r2SCAN+rVV10 gives Gd2SnO2I4 [I4/mmm, No. 139] a magnetic moment per atom of 0.0 μB/atom.

DFT-r2SCAN predicts that ScGaH [Cmcm, No. 63] has a magnetic moment per atom of 0.0 μB/atom.

DFT-HSE06 gives GeSO4 [Pnma, No. 62] a magnetic moment per atom of 0.0 μB/atom.

r2SCAN+rVV10 predicts that ZrMoTe4 [P2/m, No. 10] has a magnetic moment per atom of 0.0 μB/atom.

DFT-r2SCAN predicts that HfTc2Sb [Fm-3m, No. 225] has a magnetic moment per atom of 0.0 μB/atom.

DFT-HSE06 predicts that LN-type zinc metastannate has a magnetic moment per atom of 0.0 μB/atom.

DFT-r2SCAN predicts that Lu4RuIr [P4/mmm] has a magnetic moment per atom of 0.0 μB/atom.

DFT-r2SCAN gives AgCrGeS4 [Pm, No. 6] a magnetic moment per atom of 0.0 μB/atom.

r2SCANh gives NaNbN2 [R-3m, No. 166] a magnetic moment per atom of 0.0 μB/atom.

DFT-r2SCAN predicts that Be2AuInTe4 [I-4, No. 82] has a magnetic moment per atom of 0.0 μB/atom.

DFT-r2SCAN gives Ho3GaC [Pm-3m, No. 221] (remark: 4f moments left out) a magnetic moment per atom of 0.0 μB/atom.

DFT-r2SCAN predicts that Mg2Pd4SnSi [R-3m, No. 166] has a magnetic moment per atom of 0.0 μB/atom.

DFT-r2SCAN predicts that potassium hydrogen sulfide (KHS) [R3m, No. 160] has a magnetic moment per atom of 0.0 μB/atom.

r2SCAN+rVV10 predicts that scandium tribromide (ScBr3) [R-3, No. 148] has a magnetic moment per atom of 0.0 μB/atom.

DFT-r2SCAN gives lead chlorobromide (PbBrCl) [P4/nmm, No. 129] a magnetic moment per atom of 0.0 μB/atom.

DFT-r2SCAN predicts that Na2PtTe2 [Cmc21, No. 36] has a magnetic moment per atom of 0.0 μB/atom.

r2SCAN+rVV10 gives Tl2Cu2HfTe4 [C2/m] a magnetic moment per atom of 0.0 μB/atom.

DFT-r2SCAN gives YbSiF6 [R-3, No. 148] a magnetic moment per atom of 0.0 μB/atom.

DFT-r2SCAN gives thallium monoselenide (TlSe) [P-3m1, No. 164] a magnetic moment per atom of 0.0 μB/atom.

DFT-r2SCAN predicts that Mo6SiP8 [P31m, No. 157] has a magnetic moment per atom of 0.0 μB/atom.

r2SCAN+rVV10 gives alpha-lead(IV) oxide [Pbcn, No. 60] a magnetic moment per atom of 0.0 μB/atom.

DFT-r2SCAN predicts that SrPdP [P213] has a magnetic moment per atom of 0.0 μB/atom.

DFT-r2SCAN predicts that Li2MoAgB4 [P-6m2] has a magnetic moment per atom of 0.0 μB/atom.

r2SCAN+rVV10 predicts that Mo3NiB3 [Cmcm, No. 63] has a magnetic moment per atom of 0.0 μB/atom.